DFT results

DFT (r2SCAN) run on trigonal Sn3In2ZnAu4 in #156 finished: E_f = -0.17 eV per atom
r²SCAN+rVV10 run on rhombohedral GaNiCaSr in #160 finished: bare Drude plasma energy = 4.23 eV, lowest bare plasma energy over all polarisations = 3.42 eV, lowest bulk plasmon energy = 4.77 eV, width of the transparent window on the high-energy side of the plasmon = 0.00 eV, plasmonic figure of merit −ε′/ε″ at 633 nm = 0.94, solar absorptance α_s (opaque) = 35 %